Simulation summary

| compound | space group | functional | reflectance (450 nm) [%] | reflectance (550 nm) [%] | reflectance (633 nm) [%] | reflectance (650 nm) [%] |
|---|---|---|---|---|---|---|
| Zr3Rh2Si4 | C2/m | r2SCAN | 47 | 50 | 55 | 55 |
| Ti2Mn2Fe2GeSi | P-4m2 | r2SCAN | 47 | 52 | 54 | 55 |
| CaAg3 | P63/mmc | r2SCAN | 79 | 87 | 89 | 89 |
| Ca3Sc2Bi4 | C2/m | r²SCAN+rVV10 | 41 | 43 | 45 | 45 |
| CoNiPd6 | P4/mmm | r2SCAN | 64 | 68 | 71 | 72 |
| perovskite-type NdRh3B | - | r2SCAN | 59 | 52 | 54 | 54 |
| LaRh2IrGa4 | R-3m | r2SCAN | 45 | 47 | 46 | 47 |
| MnFe2Ru | I4/mmm | r2SCAN | 65 | 62 | 58 | 58 |